{"formula": "V at the (11-22)[1-100] symmetric tilt grain boundary in hcp Ru", "case": "one solute atom per 0.95 nm²", "xc": "RPBE", "remark": "only its sign in r2SCAN was checked against measurements", "Rice-Wang change in the work of separation per solute atom (negative if embrittling) (solute at its most stable site on either fracture surface) [eV]": -0.31}